formula, symmetry, functional, remark, net magnetic moment μ [μ_B/atom]
Ru3NdB2, P6/mmm, r2SCAN, 4f moments left out, 0.00
Al2LaNa3P4, Cm, r2SCAN, -, 0.00
Na2CoS2, Ibam, r2SCAN, -, 0.00
Yb7Sr2As6, R-3, PBE, -, 0.00